First-principles data

a bilayer of GaSe-type Ga2SSe (Se-Ga-Ga-S from the bottom) on GaSe in AbbA BccB stacking, sites lettered from the bottom, anions in capitals, strained to a common lattice by rev-vdW-DF2 with spin-orbit coupling (remark: not checked against measurements) -> valence band maximum relative to the vacuum above (at 0.17 of the way from Γ to K) -5.973 eV, share of the valence band maximum on layer 1 from the bottom 46 %, share of the valence band maximum on layer 2 from the bottom 54 %, conduction band minimum relative to the vacuum above (at Γ) -4.518 eV, share of the conduction band minimum on layer 1 from the bottom 31 %, share of the conduction band minimum on layer 2 from the bottom 69 %